BLYP+D3(BJ) predicts that a C<sub>N</sub> center in alpha-Li<sub>3</sub>N (1/8 substitution) (remark: doubtful: it includes the strain energy of another functional's geometry) has a substitution energy of 4.43 eV. WC predicts that Fe substituting for Ni in VRuNiGa in I-4m2 (1 in 8) (remark: doubtful: it includes the strain energy of another functional's geometry) has a substitution energy of 0.25 eV. r2SCAN gives a Fe<sub>Mn</sub> center in thortveitite-type Mn<sub>2</sub>P<sub>2</sub>O<sub>7</sub> (1/8 substitution) (remark: not the ground state) a substitution energy of 1.68 eV. HSE06 gives O substituting for B in NbB2 in P-3m1 (1 in 36) (remark: doubtful: it includes the strain energy of another functional's geometry) a substitution energy of 1.33 eV. r2SCAN gives P substituting for O (site 2 of 3) in Sr2SnO4 in P42/ncm (1 in 16) a substitution energy of 7.41 eV. HSE06 gives an In<sub>Al</sub> center in MgZnGaAl<sub>2</sub> in No. 107 (1/10 substitution) a substitution energy of 0.38 eV. HSE06 gives an Ag<sub>Rh</sub> center in L12 TiRh<sub>3</sub> (1/24 substitution) a substitution energy of 1.36 eV. PET-OMat-S (machine-learned potential) gives Co substituting for Te (site 3 of 3) in α-As2Te3 in C2/m (1 in 18) (remark: doubtful: it includes the strain energy of another functional's geometry) a substitution energy of 1.62 eV.